Calculated properties

1. Hf5Tl2N3 (R-3m): PET-MAD-S 1.6 (machine-learned potential) heat of formation -1.20 eV/atom
2. intermetallic Fe₃Zn (No. 225): DFT-LDA (remark: doubtful: it includes the strain energy of another functional's geometry) heat of formation 0.09 eV/atom
3. molybdenum chromium nitride Mo₂CrN (No. 194): r2SCAN meta-GGA (remark: doubtful: it includes the strain energy of another functional's geometry) heat of formation 0.10 eV/atom
4. aluminum indium chloride AlInCl₆ (No. 15): rev-vdW-DF2 heat of formation -1.48 eV/atom
5. GeS₂ (No. 92): HSE06 hybrid DFT heat of formation -0.31 eV/atom; vs measured: GeS2 (phase not stated): formation enthalpy -125.4 kJ/mol (298 K)
6. platinum antimonide Pt₇Sb (No. 225): r2SCAN meta-GGA heat of formation -0.10 eV/atom
7. calcium zinc oxide Ca₄ZnO₅ (No. 79): AM05 (remark: doubtful: it includes the strain energy of another functional's geometry) heat of formation -2.69 eV/atom
8. strontium gold copper phosphide Sr₂AuCuP₂ (No. 187): LAK (remark: doubtful: it includes the strain energy of another functional's geometry) heat of formation -0.93 eV/atom